Simulation summary

| Compound | Symmetry | Method | V/N [A^3/atom] |
|---|---|---|---|
| Y2Th6C | I4/mmm | r2SCAN+rVV10 | 30 |
| LaN3Os | R-3c | r2SCAN meta-GGA | 12 |
| CaRu2B2 | Fddd | r2SCAN meta-GGA | 14 |
| Cl9Cs2Nb3 | C2/m | r2SCAN+rVV10 | 28 |